Relaxed structures from a DFT study of ZrCp(NMe2)3 adsorbed on Ge(100)-(2×1), with one H on each dimer atom

They can include metastable forms and reference structures, such as a clean host or a free molecule. Learned potentials proposed many of the starting structures, and made any amorphous part.

A slab (C11Ge56H47N3Zr), relaxed in r2SCAN+rVV10 with the first 32 atoms held:
118
Lattice="11.3135 0 0 0 11.3135 0 0 0 35" pbc="T T F"
H 3.677 0.849 5.007
H 9.331 0.846 5
H 4.808 1.98 5.007
H 10.467 1.982 5
H 0.846 3.674 5
H 6.505 3.677 5.007
H 1.982 4.811 5
H 7.637 4.808 5.007
H 3.674 6.503 5
H 9.334 6.505 5.007
H 4.811 7.639 5
H 10.465 7.637 5.007
H 0.849 9.334 5.007
H 6.503 9.331 5
H 1.98 10.465 5.007
H 7.639 10.467 5
Ge 2.828 0 5.937
Ge 8.485 0 5.937
Ge 0 2.828 5.937
Ge 5.657 2.828 5.937
Ge 2.828 5.657 5.937
Ge 8.485 5.657 5.937
Ge 0 8.485 5.937
Ge 5.657 8.485 5.937
Ge 1.414 1.414 7.352
Ge 7.071 1.414 7.352
Ge 4.243 4.243 7.352
Ge 9.899 4.243 7.352
Ge 1.414 7.071 7.352
Ge 7.071 7.071 7.352
Ge 4.243 9.899 7.352
Ge 9.899 9.899 7.352
Ge 11.288 0.023 8.758
Ge 8.506 2.807 8.757
Ge 2.807 2.851 8.758
Ge 0.02 5.635 8.758
Ge 5.635 5.677 8.759
Ge 2.852 8.463 8.755
Ge 8.463 8.509 8.758
Ge 5.679 11.292 8.758
Ge 4.245 1.415 10.085
Ge 7.069 4.239 10.086
Ge 9.898 7.072 10.083
Ge 1.415 9.899 10.076
Ge 9.894 1.415 10.254
Ge 1.411 4.241 10.252
Ge 4.244 7.072 10.251
Ge 7.073 9.905 10.256
Ge 2.821 0.003 11.438
Ge 8.478 5.662 11.444
Ge 0.005 8.485 11.437
Ge 5.663 2.82 11.455
Ge 8.484 0.005 11.724
Ge 11.306 2.828 11.712
Ge 2.827 5.656 11.706
Ge 5.658 8.489 11.709
Ge 1.487 1.329 13
Ge 6.99 1.497 13.035
Ge 4.322 4.162 12.993
Ge 9.811 4.331 12.997
Ge 7.154 7 13.006
Ge 1.333 7.149 12.997
Ge 9.989 9.814 12.992
Ge 4.156 9.984 12.987
Ge 5.098 0.532 14.261
Ge 3.345 2.306 14.252
Ge 7.95 3.384 14.272
Ge 6.175 5.137 14.257
Ge 10.778 6.193 14.252
Ge 9.023 7.965 14.256
Ge 2.305 9.011 14.25
Ge 0.536 10.771 14.26
H 8.891 0.315 15.519
H 5.41 0.14 15.715
H 2.971 2.681 15.697
H 8.338 3.053 15.723
H 5.776 5.499 15.699
H 11.155 5.804 15.694
H 8.687 8.368 15.702
H 2.701 8.632 15.69
H 0.164 11.124 15.707
H 7.733 10.445 16.148
C 8.308 0.023 16.413
H 6.366 8.062 16.481
H 7.595 0.845 16.597
H 8.163 6.288 16.679
H 10.533 1.305 17.037
H 10.752 8.78 16.957
N 9.164 11.09 17.544
H 0.516 7.53 17.591
C 6.562 8.247 17.55
H 1.031 9.232 17.573
C 8.313 6.625 17.718
C 0.173 8.565 17.743
H 6.277 9.286 17.751
C 9.923 0.959 17.886
N 7.951 8.014 17.881
H 9.363 6.469 17.972
H 5.885 7.595 18.124
H 9.272 1.802 18.175
H 7.701 5.967 18.355
H 10.605 0.76 18.719
Zr 9.006 9.493 18.873
N 10.912 8.746 19.067
H 6.272 10.695 19.943
H 0.918 7.405 20.016
H 1.461 9.087 19.999
C 0.57 8.446 20.089
H 8.42 0.905 20.441
C 7.189 10.362 20.406
C 8.321 11.17 20.676
H 6.802 8.202 20.794
C 7.464 9.052 20.864
H 0.151 8.591 21.083
C 9.301 10.356 21.279
C 8.773 9.044 21.39
H 10.286 10.673 21.588
H 9.281 8.185 21.802

A slab (C11Ge56H47N3Zr), relaxed in r2SCAN+rVV10 with the first 32 atoms held:
118
Lattice="11.3135 0 0 0 11.3135 0 0 0 35" pbc="T T F"
H 3.677 0.849 5.007
H 9.331 0.846 5
H 4.808 1.98 5.007
H 10.467 1.982 5
H 0.846 3.674 5
H 6.505 3.677 5.007
H 1.982 4.811 5
H 7.637 4.808 5.007
H 3.674 6.503 5
H 9.334 6.505 5.007
H 4.811 7.639 5
H 10.465 7.637 5.007
H 0.849 9.334 5.007
H 6.503 9.331 5
H 1.98 10.465 5.007
H 7.639 10.467 5
Ge 2.828 0 5.937
Ge 8.485 0 5.937
Ge 0 2.828 5.937
Ge 5.657 2.828 5.937
Ge 2.828 5.657 5.937
Ge 8.485 5.657 5.937
Ge 0 8.485 5.937
Ge 5.657 8.485 5.937
Ge 1.414 1.414 7.352
Ge 7.071 1.414 7.352
Ge 4.243 4.243 7.352
Ge 9.899 4.243 7.352
Ge 1.414 7.071 7.352
Ge 7.071 7.071 7.352
Ge 4.243 9.899 7.352
Ge 9.899 9.899 7.352
Ge 11.289 0.022 8.759
Ge 8.509 2.805 8.758
Ge 2.806 2.851 8.757
Ge 0.021 5.635 8.758
Ge 5.635 5.679 8.758
Ge 2.849 8.465 8.758
Ge 8.464 8.508 8.759
Ge 5.681 11.291 8.757
Ge 4.245 1.415 10.079
Ge 7.074 4.242 10.081
Ge 9.901 7.072 10.085
Ge 1.411 9.899 10.086
Ge 9.896 1.412 10.258
Ge 1.41 4.24 10.253
Ge 4.243 7.074 10.251
Ge 7.076 9.904 10.255
Ge 2.826 0.006 11.437
Ge 5.662 2.825 11.441
Ge 8.486 5.656 11.444
Ge 11.312 8.484 11.452
Ge 8.487 -0.001 11.729
Ge 11.31 2.824 11.716
Ge 2.824 5.66 11.704
Ge 5.66 8.491 11.707
Ge 1.492 1.326 13.004
Ge 6.984 1.498 13.018
Ge 4.324 4.166 12.98
Ge 9.815 4.323 13.005
Ge 7.156 6.996 12.996
Ge 1.334 7.149 13.005
Ge 9.99 9.817 13.018
Ge 4.159 9.986 12.987
Ge 3.356 2.314 14.243
Ge 6.172 5.142 14.247
Ge 5.103 0.537 14.258
Ge 7.936 3.382 14.259
Ge 10.786 6.179 14.266
Ge 9.021 7.945 14.266
Ge 2.309 9.014 14.253
Ge 0.544 10.775 14.276
H 5.432 0.154 15.709
H 3.008 2.72 15.685
H 8.288 3.041 15.717
H 5.791 5.514 15.691
H 11.159 5.792 15.709
H 8.636 8.298 15.711
H 2.721 8.632 15.686
H 0.176 11.145 15.724
H 8.066 0.654 15.845
H 0.464 2.239 15.867
H 9.261 10.774 16.37
H 7.536 10.444 16.587
C 8.303 11.234 16.631
H 10.216 2.477 16.673
C 11.285 2.351 16.847
H 0.086 8.299 16.811
H 2.174 0.725 17.077
H 0.361 3.281 17.292
H 1.102 9.606 17.429
H 6.801 1.906 17.531
N 0.21 1.21 17.698
C 0.374 8.847 17.726
N 8.36 0.549 17.942
C 1.614 1.021 17.98
H 9.259 7.819 17.963
H 6.282 0.401 18.295
C 7.091 1.149 18.275
H 2.087 1.937 18.37
H 0.888 8.121 18.379
N 10.545 9.447 18.366
H 1.763 0.227 18.721
Zr 10.174 0.125 18.82
C 9.595 8.448 18.802
H 7.131 1.633 19.25
H 8.702 8.917 19.23
H 10.018 7.773 19.565
H 8.887 2.558 20.511
H 0.243 2.388 20.613
C 10.862 1.585 20.809
C 9.455 1.672 20.752
H 7.875 0.133 21.092
C 11.202 0.25 21.13
C 8.923 0.393 21.06
H 0.888 11.17 21.242
C 10 10.831 21.299
H 9.929 9.782 21.544

A slab (C11Ge56H47N3Zr), relaxed in r2SCAN+rVV10 with the first 32 atoms held:
118
Lattice="11.3135 0 0 0 11.3135 0 0 0 35" pbc="T T F"
H 3.677 0.849 5.007
H 9.331 0.846 5
H 4.808 1.98 5.007
H 10.467 1.982 5
H 0.846 3.674 5
H 6.505 3.677 5.007
H 1.982 4.811 5
H 7.637 4.808 5.007
H 3.674 6.503 5
H 9.334 6.505 5.007
H 4.811 7.639 5
H 10.465 7.637 5.007
H 0.849 9.334 5.007
H 6.503 9.331 5
H 1.98 10.465 5.007
H 7.639 10.467 5
Ge 2.828 0 5.937
Ge 8.485 0 5.937
Ge 0 2.828 5.937
Ge 5.657 2.828 5.937
Ge 2.828 5.657 5.937
Ge 8.485 5.657 5.937
Ge 0 8.485 5.937
Ge 5.657 8.485 5.937
Ge 1.414 1.414 7.352
Ge 7.071 1.414 7.352
Ge 4.243 4.243 7.352
Ge 9.899 4.243 7.352
Ge 1.414 7.071 7.352
Ge 7.071 7.071 7.352
Ge 4.243 9.899 7.352
Ge 9.899 9.899 7.352
Ge 11.291 0.025 8.756
Ge 8.506 2.808 8.758
Ge 2.806 2.85 8.758
Ge 0.023 5.635 8.759
Ge 5.637 5.677 8.759
Ge 2.852 8.46 8.757
Ge 8.462 8.505 8.758
Ge 5.678 11.292 8.759
Ge 4.242 1.416 10.085
Ge 7.071 4.242 10.089
Ge 9.897 7.068 10.083
Ge 1.415 9.901 10.075
Ge 9.9 1.418 10.252
Ge 1.417 4.244 10.255
Ge 4.245 7.066 10.254
Ge 7.068 9.896 10.252
Ge 11.311 8.491 11.431
Ge 2.83 11.308 11.441
Ge 5.651 2.834 11.452
Ge 8.492 5.65 11.453
Ge 8.483 0.001 11.704
Ge 0.001 2.833 11.714
Ge 2.833 5.655 11.719
Ge 5.657 8.479 11.715
Ge 1.497 1.329 12.992
Ge 6.99 1.494 12.993
Ge 4.326 4.161 13.027
Ge 9.829 4.329 13.021
Ge 7.157 6.982 13.005
Ge 1.326 7.159 12.983
Ge 9.976 9.82 12.989
Ge 4.157 9.974 13.002
Ge 9.024 7.955 14.25
Ge 2.277 9.021 14.246
Ge 0.521 10.788 14.249
Ge 5.132 0.521 14.254
Ge 3.361 2.276 14.26
Ge 7.962 3.345 14.263
Ge 6.206 5.119 14.275
Ge 10.802 6.202 14.267
H 2.994 5.727 15.597
H 5.508 0.146 15.699
H 2.973 2.6 15.711
H 8.319 2.942 15.705
H 5.857 5.498 15.725
H 11.218 5.901 15.719
H 8.632 8.35 15.687
H 2.61 8.645 15.695
H 0.146 11.16 15.697
H 1.896 4.716 16.545
H 9.066 5.361 16.543
C 2.796 5.335 16.612
H 10.852 3.631 16.657
H 4.176 7.553 16.683
H 3.639 4.673 16.868
H 10.265 8.668 17.527
C 9.273 5.599 17.602
N 2.639 6.401 17.575
C 10.906 3.887 17.729
H 9.043 6.653 17.748
C 3.849 7.183 17.668
H 1.516 9.402 17.726
N 10.64 5.299 17.954
H 0.584 3.607 18.096
H 4.683 6.582 18.066
H 10.17 3.255 18.249
H 8.564 5 18.195
H 3.715 8.044 18.324
C 10.884 8.568 18.407
C 0.922 8.962 18.514
Zr 0.925 6.39 18.738
C 10.489 8.015 19.651
H 3.625 5.071 19.778
C 1.369 8.643 19.816
H 9.516 7.613 19.889
N 1.572 5.07 20.187
H 2.361 8.808 20.211
C 2.928 4.711 20.536
C 0.287 8.06 20.522
H 3.042 3.618 20.611
H 10.915 4.841 20.881
H 0.669 3.478 21.243
C 0.625 4.575 21.163
H 3.231 5.13 21.508
H 0.312 7.707 21.542
H 0.814 4.981 22.171

A slab (C11Ge56H47N3Zr), relaxed in r2SCAN+rVV10 with the first 32 atoms held:
118
Lattice="11.3135 0 0 0 11.3135 0 0 0 35" pbc="T T F"
H 3.677 0.849 5.007
H 9.331 0.846 5
H 4.808 1.98 5.007
H 10.467 1.982 5
H 0.846 3.674 5
H 6.505 3.677 5.007
H 1.982 4.811 5
H 7.637 4.808 5.007
H 3.674 6.503 5
H 9.334 6.505 5.007
H 4.811 7.639 5
H 10.465 7.637 5.007
H 0.849 9.334 5.007
H 6.503 9.331 5
H 1.98 10.465 5.007
H 7.639 10.467 5
Ge 2.828 0 5.937
Ge 8.485 0 5.937
Ge 0 2.828 5.937
Ge 5.657 2.828 5.937
Ge 2.828 5.657 5.937
Ge 8.485 5.657 5.937
Ge 0 8.485 5.937
Ge 5.657 8.485 5.937
Ge 1.414 1.414 7.352
Ge 7.071 1.414 7.352
Ge 4.243 4.243 7.352
Ge 9.899 4.243 7.352
Ge 1.414 7.071 7.352
Ge 7.071 7.071 7.352
Ge 4.243 9.899 7.352
Ge 9.899 9.899 7.352
Ge 11.292 0.022 8.759
Ge 8.506 2.807 8.758
Ge 2.805 2.851 8.757
Ge 0.023 5.635 8.757
Ge 5.636 5.679 8.76
Ge 2.851 8.462 8.758
Ge 8.461 8.507 8.758
Ge 5.677 11.292 8.758
Ge 4.241 1.415 10.083
Ge 7.069 4.241 10.086
Ge 9.898 7.069 10.08
Ge 1.415 9.899 10.084
Ge 9.898 1.415 10.253
Ge 1.416 4.246 10.254
Ge 4.243 7.071 10.257
Ge 7.066 9.897 10.253
Ge 5.649 2.832 11.447
Ge 8.49 5.653 11.445
Ge 11.309 8.486 11.44
Ge 2.832 11.311 11.446
Ge 8.477 0 11.707
Ge 0 2.832 11.709
Ge 2.833 5.657 11.719
Ge 5.655 8.484 11.72
Ge 1.497 1.338 12.992
Ge 6.981 1.495 12.995
Ge 4.33 4.165 13.019
Ge 9.819 4.322 13.008
Ge 7.154 6.978 12.999
Ge 1.329 7.155 12.996
Ge 9.971 9.817 12.994
Ge 4.162 9.986 13.015
Ge 2.27 9.034 14.246
Ge 0.513 10.798 14.245
Ge 5.128 0.537 14.274
Ge 3.355 2.294 14.264
Ge 7.953 3.349 14.257
Ge 6.198 5.126 14.278
Ge 10.789 6.187 14.263
Ge 9.017 7.947 14.253
H 5.509 0.17 15.717
H 2.959 2.651 15.707
H 8.337 2.934 15.688
H 5.853 5.544 15.72
H 11.182 5.82 15.706
H 8.639 8.318 15.697
H 2.595 8.68 15.704
H 0.143 11.167 15.692
H 3.539 5.118 16.059
H 5.001 8.558 16.143
H 8.688 5.513 16.619
H 3.308 6.792 16.573
C 3.433 5.774 16.938
C 5.168 8.811 17.181
H 7.33 9.335 17.212
H 5.049 3.655 17.34
H 7.366 4.613 17.373
H 2.502 5.471 17.443
C 8.231 5.243 17.587
C 6.396 9.222 17.743
N 4.574 5.667 17.814
H 9.55 7.543 17.758
H 8.969 4.629 18.127
H 3.162 8.503 18.112
C 4.783 4.283 18.206
C 4.2 8.782 18.217
N 7.855 6.413 18.346
H 3.88 3.85 18.662
C 9.018 7.212 18.664
Zr 5.9 6.93 18.783
H 5.591 4.197 18.942
C 6.196 9.424 19.128
H 8.743 8.101 19.236
H 9.739 6.641 19.269
C 4.835 9.158 19.418
H 6.944 9.733 19.844
H 4.372 9.22 20.392
H 3.654 6.431 20.666
N 5.751 6.329 20.758
H 7.788 6.149 21.204
C 4.456 6.308 21.401
C 6.821 6.152 21.711
H 4.28 5.353 21.92
H 4.349 7.108 22.153
H 6.722 5.197 22.251
H 6.836 6.948 22.473

A slab (C11Ge56H47N3Zr), relaxed in r2SCAN+rVV10 with the first 32 atoms held:
118
Lattice="11.3135 0 0 0 11.3135 0 0 0 35" pbc="T T F"
H 3.677 0.849 5.007
H 9.331 0.846 5
H 4.808 1.98 5.007
H 10.467 1.982 5
H 0.846 3.674 5
H 6.505 3.677 5.007
H 1.982 4.811 5
H 7.637 4.808 5.007
H 3.674 6.503 5
H 9.334 6.505 5.007
H 4.811 7.639 5
H 10.465 7.637 5.007
H 0.849 9.334 5.007
H 6.503 9.331 5
H 1.98 10.465 5.007
H 7.639 10.467 5
Ge 2.828 0 5.937
Ge 8.485 0 5.937
Ge 0 2.828 5.937
Ge 5.657 2.828 5.937
Ge 2.828 5.657 5.937
Ge 8.485 5.657 5.937
Ge 0 8.485 5.937
Ge 5.657 8.485 5.937
Ge 1.414 1.414 7.352
Ge 7.071 1.414 7.352
Ge 4.243 4.243 7.352
Ge 9.899 4.243 7.352
Ge 1.414 7.071 7.352
Ge 7.071 7.071 7.352
Ge 4.243 9.899 7.352
Ge 9.899 9.899 7.352
Ge 11.29 0.024 8.758
Ge 8.503 2.81 8.754
Ge 2.807 2.851 8.758
Ge 0.026 5.636 8.758
Ge 5.635 5.68 8.762
Ge 2.853 8.461 8.758
Ge 8.462 8.507 8.758
Ge 5.677 11.29 8.759
Ge 4.247 1.42 10.085
Ge 7.072 4.242 10.088
Ge 9.897 7.067 10.081
Ge 1.416 9.9 10.08
Ge 9.895 1.421 10.247
Ge 1.427 4.254 10.257
Ge 4.24 7.073 10.26
Ge 7.061 9.89 10.254
Ge 2.829 0.004 11.44
Ge 8.482 5.66 11.449
Ge 11.31 8.486 11.437
Ge 5.65 2.841 11.454
Ge 8.47 0.007 11.694
Ge 11.31 2.846 11.698
Ge 2.854 5.646 11.737
Ge 5.668 8.463 11.73
Ge 1.497 1.358 12.98
Ge 6.994 1.509 12.996
Ge 9.809 4.321 13.003
Ge 7.101 6.903 13.03
Ge 1.327 7.152 13
Ge 9.96 9.824 12.975
Ge 4.162 9.982 13.001
Ge 4.421 4.224 13.05
Ge 5.118 0.548 14.246
Ge 3.364 2.339 14.225
Ge 7.915 3.399 14.249
Ge 8.977 7.957 14.213
Ge 2.248 9.063 14.228
Ge 0.494 10.824 14.222
Ge 10.763 6.201 14.253
Ge 6.152 5.189 14.563
H 8.398 2.893 15.639
H 5.487 0.16 15.7
H 2.957 2.662 15.687
H 11.139 5.84 15.712
H 8.64 8.374 15.669
H 2.547 8.747 15.71
H 0.135 11.179 15.681
H 3.251 6.464 15.82
H 4.757 8.401 16.244
H 5.44 6.158 16.434
H 3.405 5.018 16.832
C 3.471 6.107 16.83
H 6.099 3.278 17.035
H 4.734 2.194 17.218
H 8.225 4.469 17.201
N 4.836 6.522 17.232
C 4.97 7.994 17.236
H 7.967 7.115 17.349
H 2.734 6.527 17.513
H 5.982 8.276 17.52
C 5.554 2.671 17.767
H 4.264 8.425 17.946
H 6.229 1.881 18.128
C 8.112 5.037 18.115
C 7.959 6.443 18.196
N 5.041 3.487 18.86
Zr 5.775 5.381 18.975
H 3.384 2.263 19.299
C 8.077 4.515 19.427
H 3.253 5.428 19.512
C 7.838 6.794 19.558
H 8.16 3.473 19.697
C 4.264 2.699 19.791
H 7.701 7.792 19.946
H 4.856 1.865 20.197
H 2.926 7.013 20.224
C 7.893 5.601 20.32
C 3.457 6.066 20.384
H 3.923 3.308 20.63
N 4.888 6.27 20.566
H 3.006 5.563 21.25
H 7.816 5.526 21.395
H 4.686 8.063 21.648
C 5.167 7.079 21.726
H 6.239 7.232 21.839
H 4.788 6.605 22.642

A slab (C11Ge56H47N3Zr), relaxed in r2SCAN+rVV10 with the first 32 atoms held:
118
Lattice="11.3135 0 0 0 11.3135 0 0 0 35" pbc="T T F"
H 3.677 0.849 5.007
H 9.331 0.846 5
H 4.808 1.98 5.007
H 10.467 1.982 5
H 0.846 3.674 5
H 6.505 3.677 5.007
H 1.982 4.811 5
H 7.637 4.808 5.007
H 3.674 6.503 5
H 9.334 6.505 5.007
H 4.811 7.639 5
H 10.465 7.637 5.007
H 0.849 9.334 5.007
H 6.503 9.331 5
H 1.98 10.465 5.007
H 7.639 10.467 5
Ge 2.828 0 5.937
Ge 8.485 0 5.937
Ge 0 2.828 5.937
Ge 5.657 2.828 5.937
Ge 2.828 5.657 5.937
Ge 8.485 5.657 5.937
Ge 0 8.485 5.937
Ge 5.657 8.485 5.937
Ge 1.414 1.414 7.352
Ge 7.071 1.414 7.352
Ge 4.243 4.243 7.352
Ge 9.899 4.243 7.352
Ge 1.414 7.071 7.352
Ge 7.071 7.071 7.352
Ge 4.243 9.899 7.352
Ge 9.899 9.899 7.352
Ge 11.292 0.024 8.752
Ge 8.503 2.808 8.755
Ge 2.803 2.852 8.754
Ge 0.027 5.635 8.763
Ge 5.638 5.682 8.759
Ge 2.858 8.456 8.758
Ge 8.46 8.503 8.756
Ge 5.676 11.294 8.767
Ge 4.24 1.432 10.09
Ge 7.073 4.246 10.085
Ge 9.888 7.063 10.084
Ge 1.417 9.899 10.068
Ge 9.896 1.414 10.242
Ge 1.435 4.251 10.26
Ge 4.255 7.073 10.264
Ge 7.059 9.878 10.257
Ge 11.303 8.494 11.421
Ge 2.833 11.306 11.432
Ge 5.634 2.872 11.457
Ge 8.484 5.646 11.462
Ge 0.002 2.831 11.689
Ge 2.874 5.645 11.736
Ge 8.474 11.306 11.686
Ge 5.679 8.452 11.754
Ge 6.973 1.497 12.944
Ge 1.497 1.342 12.963
Ge 9.827 4.303 13.002
Ge 1.339 7.159 12.951
Ge 9.967 9.82 12.985
Ge 4.158 9.98 13.008
Ge 4.423 4.241 13.106
Ge 7.133 6.893 13.066
Ge 5.112 0.567 14.229
Ge 3.348 2.328 14.215
Ge 7.921 3.343 14.211
Ge 10.814 6.19 14.221
Ge 9.023 7.938 14.235
Ge 2.244 9.038 14.224
Ge 0.505 10.813 14.225
Ge 6.193 5.191 14.645
H 5.104 7.647 15.311
H 6.279 8.97 15.252
H 8.399 2.712 15.553
H 5.508 0.249 15.689
H 2.911 2.596 15.67
H 11.253 5.844 15.662
H 8.706 8.297 15.707
H 2.532 8.653 15.689
H 0.143 11.18 15.68
H 3.399 5.275 15.907
C 5.514 8.485 15.879
H 4.71 9.215 16.032
H 8.828 5.646 16.405
H 7.272 3.864 16.774
H 9.566 4.092 16.837
C 3.607 5.301 16.966
N 6.066 8.058 17.148
C 8.929 4.904 17.198
H 4.401 3.255 17.351
H 3.002 7.361 17.54
H 7.24 9.783 17.456
N 7.594 4.402 17.581
C 4.136 4.23 17.734
Zr 5.879 6.104 17.763
C 3.387 6.394 17.829
C 6.407 9.235 17.924
H 5.556 9.931 17.968
H 9.407 5.368 18.056
H 8.428 2.678 18.502
H 8.357 7.269 18.524
C 7.698 3.467 18.712
H 6.727 3.01 18.901
H 6.685 8.975 18.941
C 4.235 4.663 19.071
C 3.792 6.009 19.129
C 8.083 7.004 19.55
H 8.005 4.013 19.603
N 6.745 6.44 19.622
H 4.609 4.08 19.9
H 8.843 6.313 19.945
H 3.753 6.636 20.007
H 8.156 7.925 20.147
C 6.415 6.205 21.008
H 5.43 5.761 21.121
H 7.144 5.531 21.486
H 6.433 7.143 21.584

A slab (C11Ge56H47N3Zr), relaxed in r2SCAN+rVV10 with the first 32 atoms held:
118
Lattice="11.3135 0 0 0 11.3135 0 0 0 35" pbc="T T F"
H 3.677 0.849 5.007
H 9.331 0.846 5
H 4.808 1.98 5.007
H 10.467 1.982 5
H 0.846 3.674 5
H 6.505 3.677 5.007
H 1.982 4.811 5
H 7.637 4.808 5.007
H 3.674 6.503 5
H 9.334 6.505 5.007
H 4.811 7.639 5
H 10.465 7.637 5.007
H 0.849 9.334 5.007
H 6.503 9.331 5
H 1.98 10.465 5.007
H 7.639 10.467 5
Ge 2.828 0 5.937
Ge 8.485 0 5.937
Ge 0 2.828 5.937
Ge 5.657 2.828 5.937
Ge 2.828 5.657 5.937
Ge 8.485 5.657 5.937
Ge 0 8.485 5.937
Ge 5.657 8.485 5.937
Ge 1.414 1.414 7.352
Ge 7.071 1.414 7.352
Ge 4.243 4.243 7.352
Ge 9.899 4.243 7.352
Ge 1.414 7.071 7.352
Ge 7.071 7.071 7.352
Ge 4.243 9.899 7.352
Ge 9.899 9.899 7.352
Ge 11.291 0.022 8.75
Ge 8.5 2.811 8.755
Ge 2.807 2.852 8.757
Ge 0.025 5.636 8.765
Ge 5.638 5.679 8.759
Ge 2.863 8.451 8.755
Ge 8.459 8.505 8.757
Ge 5.675 11.295 8.767
Ge 4.247 1.435 10.097
Ge 7.068 4.244 10.092
Ge 9.882 7.062 10.087
Ge 1.42 9.893 10.058
Ge 9.893 1.414 10.236
Ge 1.437 4.253 10.261
Ge 4.254 7.067 10.265
Ge 7.056 9.881 10.258
Ge 0.001 8.486 11.412
Ge 2.829 11.304 11.42
Ge 5.643 2.865 11.478
Ge 8.472 5.652 11.47
Ge 8.467 0 11.684
Ge 11.31 2.834 11.678
Ge 2.879 5.639 11.745
Ge 5.675 8.45 11.753
Ge 1.49 1.34 12.943
Ge 6.992 1.503 12.979
Ge 9.812 4.292 12.993
Ge 1.341 7.153 12.959
Ge 9.973 9.825 12.955
Ge 4.149 9.976 12.998
Ge 4.426 4.232 13.125
Ge 7.103 6.885 13.087
Ge 5.109 0.555 14.225
Ge 3.334 2.31 14.208
Ge 10.81 6.166 14.208
Ge 9.047 7.928 14.185
Ge 2.231 9.049 14.22
Ge 0.495 10.821 14.211
Ge 7.936 3.355 14.257
Ge 6.198 5.156 14.683
H 8.46 2.782 15.589
H 5.137 9.099 15.641
H 5.477 0.207 15.69
H 2.873 2.544 15.658
H 11.201 5.842 15.668
H 4.558 7.421 15.729
H 8.822 8.306 15.669
H 2.497 8.688 15.695
H 0.127 11.187 15.663
H 6.878 7.526 16.026
H 3.467 4.905 16.159
C 5.017 8.231 16.296
H 9.216 4.605 16.703
N 6.311 7.785 16.838
H 7.219 9.7 16.76
H 4.825 2.792 17.092
H 4.356 8.512 17.117
C 3.798 4.762 17.176
H 8.43 6.064 17.294
C 7.002 8.915 17.49
H 8.521 2.413 17.641
C 8.721 5.034 17.582
C 4.497 3.641 17.674
Zr 6.09 5.614 17.892
H 7.926 8.571 17.949
N 7.566 4.254 17.987
H 3.078 6.61 18.193
C 3.596 5.663 18.252
H 6.361 9.329 18.264
C 7.905 2.915 18.396
H 9.458 5.146 18.388
H 7.002 2.324 18.545
C 4.715 3.841 19.058
H 8.476 2.922 19.336
C 4.151 5.083 19.417
H 5.103 7.999 19.495
N 6.71 6.637 19.615
H 5.231 3.171 19.729
H 8.237 5.329 20.228
C 5.877 7.666 20.193
H 4.155 5.519 20.404
H 6.461 8.553 20.485
C 7.611 6.126 20.625
H 8.27 6.918 21.013
H 5.362 7.315 21.104
H 7.062 5.72 21.493

A slab (C11Ge56H47N3Zr), relaxed in r2SCAN+rVV10 with the first 32 atoms held:
118
Lattice="11.3135 0 0 0 11.3135 0 0 0 35" pbc="T T F"
H 3.677 0.849 5.007
H 9.331 0.846 5
H 4.808 1.98 5.007
H 10.467 1.982 5
H 0.846 3.674 5
H 6.505 3.677 5.007
H 1.982 4.811 5
H 7.637 4.808 5.007
H 3.674 6.503 5
H 9.334 6.505 5.007
H 4.811 7.639 5
H 10.465 7.637 5.007
H 0.849 9.334 5.007
H 6.503 9.331 5
H 1.98 10.465 5.007
H 7.639 10.467 5
Ge 2.828 0 5.937
Ge 8.485 0 5.937
Ge 0 2.828 5.937
Ge 5.657 2.828 5.937
Ge 2.828 5.657 5.937
Ge 8.485 5.657 5.937
Ge 0 8.485 5.937
Ge 5.657 8.485 5.937
Ge 1.414 1.414 7.352
Ge 7.071 1.414 7.352
Ge 4.243 4.243 7.352
Ge 9.899 4.243 7.352
Ge 1.414 7.071 7.352
Ge 7.071 7.071 7.352
Ge 4.243 9.899 7.352
Ge 9.899 9.899 7.352
Ge 11.289 0.022 8.759
Ge 8.508 2.804 8.757
Ge 2.805 2.852 8.757
Ge 0.021 5.635 8.758
Ge 5.635 5.679 8.758
Ge 2.848 8.465 8.758
Ge 8.464 8.508 8.759
Ge 5.681 11.291 8.757
Ge 4.244 1.415 10.078
Ge 7.073 4.241 10.081
Ge 9.9 7.071 10.085
Ge 1.409 9.898 10.085
Ge 9.896 1.411 10.258
Ge 1.409 4.24 10.253
Ge 4.242 7.074 10.25
Ge 7.075 9.904 10.255
Ge 2.825 0.005 11.436
Ge 5.661 2.825 11.44
Ge 8.486 5.655 11.444
Ge 11.311 8.484 11.453
Ge 8.486 -0.001 11.729
Ge 11.309 2.824 11.716
Ge 2.824 5.659 11.704
Ge 5.659 8.49 11.706
Ge 1.491 1.325 13.002
Ge 6.982 1.498 13.016
Ge 4.322 4.165 12.98
Ge 9.814 4.322 13.005
Ge 7.155 6.995 12.995
Ge 1.334 7.149 13.005
Ge 9.989 9.816 13.02
Ge 4.157 9.985 12.986
Ge 3.355 2.312 14.243
Ge 6.171 5.141 14.246
Ge 5.101 0.536 14.255
Ge 7.934 3.381 14.258
Ge 10.786 6.177 14.265
Ge 9.021 7.942 14.265
Ge 2.308 9.013 14.253
Ge 0.544 10.775 14.275
H 5.428 0.149 15.705
H 3.006 2.715 15.686
H 8.285 3.038 15.716
H 5.79 5.513 15.691
H 11.158 5.791 15.708
H 8.636 8.29 15.712
H 2.719 8.632 15.687
H 0.179 11.146 15.723
H 8.084 0.629 15.783
H 0.471 2.239 15.882
H 9.267 10.752 16.345
H 7.538 10.422 16.519
H 10.201 2.469 16.647
C 8.302 11.213 16.579
C 11.266 2.351 16.849
H 0.083 8.307 16.818
H 2.158 0.741 17.136
H 0.324 3.284 17.302
H 6.76 1.87 17.437
H 1.081 9.627 17.439
N 0.176 1.213 17.709
C 0.361 8.861 17.733
N 8.326 0.534 17.887
C 1.575 1.034 18.025
H 9.26 7.803 17.955
H 6.244 0.366 18.203
C 7.045 1.122 18.192
H 2.032 1.953 18.426
H 0.879 8.143 18.39
N 10.521 9.449 18.367
Zr 10.124 0.125 18.807
H 1.712 0.241 18.77
C 9.581 8.437 18.797
H 7.061 1.615 19.163
H 8.679 8.894 19.219
H 10.008 7.768 19.562
H 8.791 2.567 20.449
H 0.144 2.401 20.619
C 9.354 1.684 20.71
C 10.759 1.599 20.803
H 7.767 0.146 21.021
C 8.815 0.407 21.014
C 11.092 0.266 21.141
C 9.887 10.847 21.286
H 0.775 11.187 21.282
H 9.811 9.8 21.537
